DFT results

LiAlS2 (space group P-4m2); r²SCAN+rVV10; energy of formation: -1.45 eV per atom
orthorhombic Hf3Li2N4 (space group Immm); r²SCAN; net moment: 0.00 μB per atom
tetragonal Y4CaSb4Te (space group P4/nmm); r²SCAN; energy of formation: -1.49 eV per atom
hexagonal BeKAs (space group P63/mmc); r²SCAN+rVV10; bulk modulus: 44 GPa
Sc2TiO5 (space group Cmc21), (100) surface; r²SCAN; surface energy: 0.99 J/m²
monoclinic RuCr3O6 (space group C2); r²SCAN; largest atomic moment: 2.35 μB; magnetisation: 0.00 T; lead of parallel spins over the best other order: -54 meV per magnetic atom
NaY2Al3Hf2O12 (space group I41/acd), element: Al; r²SCAN-L; mean shielding of ²⁷Al: 537 ppm; spread of ²⁷Al's shielding between its sites: 1 ppm
MgZrF6 (space group Fm-3m), (100) surface; r²SCAN; adsorption energy of CO by the try's functional: -0.33 eV
triclinic SnGa14InO24 (space group P1); r²SCANh; theoretical band gap: 0.00 eV
NiTi7O16 (space group P2/c); r²SCAN; energy of formation: -2.97 eV per atom
tetragonal ScGeO (space group P4/nmm), (1 0 1) surface plane; r²SCAN (remark: on (101), N next to Sc, H to O); barrier to splitting adsorbed NH3 in r2SCAN: 1.22 eV; barrier to splitting gaseous NH3 in r2SCAN: 0.26 eV; transition-state energy for splitting NH3 in r2SCAN: 0.26 eV
monoclinic Rh2TlO4 (space group P21/m); r²SCAN; bulk modulus: 84 GPa